Calculated properties

1. cubic Cu (copper) (Fm-3m), (111) cleavage through a layer of substitutional Sn on Cu sites, 6.03 Sn per nm² or 1 per 3 primitive cells of the plane, neutral cell, cut between atomic planes 2.06 Å apart: r2SCAN cohesive stress at a rigid separation of 0.25 Å 11.7 GPa, cohesive stress at a rigid separation of 0.45 Å 14.0 GPa, cohesive stress at a rigid separation of 0.49 Å 14.1 GPa, cohesive stress at a rigid separation of 0.65 Å 13.4 GPa, cohesive stress at a rigid separation of 0.9 Å 11.3 GPa, cohesive stress at a rigid separation of 1.4 Å 6.48 GPa
2. rhombohedral Al2O3 (alumina) (R-3c), (01-12) cleavage through a layer of substitutional Ca on Al sites, corundum-type structure, 2.05 Ca per nm² or 1 per 2 primitive cells of the plane, neutral cell, cut between atomic planes 1.35 Å apart, with O outermost on both sides: r2SCAN cohesive stress at a rigid separation of 0.25 Å 35.6 GPa, cohesive stress at a rigid separation of 0.4 Å 39.5 GPa, cohesive stress at a rigid separation of 0.45 Å 39.3 GPa, cohesive stress at a rigid separation of 0.65 Å 34.9 GPa, cohesive stress at a rigid separation of 0.9 Å 26.5 GPa, cohesive stress at a rigid separation of 1.4 Å 13.0 GPa
3. hexagonal Ru (ruthenium) (P63/mmc), (0001) cleavage through a layer of substitutional Pt on Ru sites, 3.95 Pt per nm² or 1 per 4 primitive cells of the plane, neutral cell, cut between atomic planes 2.13 Å apart: r2SCAN cohesive stress at a rigid separation of 0.25 Å 31.0 GPa, cohesive stress at a rigid separation of 0.45 Å 37.0 GPa, cohesive stress at a rigid separation of 0.51 Å 37.3 GPa, cohesive stress at a rigid separation of 0.65 Å 36.3 GPa, cohesive stress at a rigid separation of 0.9 Å 31.6 GPa, cohesive stress at a rigid separation of 1.4 Å 19.2 GPa
4. cubic Rh (rhodium) (Fm-3m), (111) cleavage through a layer of substitutional In on Rh sites, 4.0 In per nm² or 1 per 4 primitive cells of the plane, neutral cell, cut between atomic planes 2.19 Å apart: r2SCAN (remark: r2SCAN probably overstates the clean faces' magnetism) cohesive stress at a rigid separation of 0.25 Å 26.1 GPa, cohesive stress at a rigid separation of 0.45 Å 30.6 GPa, cohesive stress at a rigid separation of 0.65 Å 28.8 GPa, cohesive stress at a rigid separation of 0.9 Å 23.5 GPa, cohesive stress at a rigid separation of 1.4 Å 13.2 GPa, cohesive stress at a rigid separation of 2.2 Å 4.39 GPa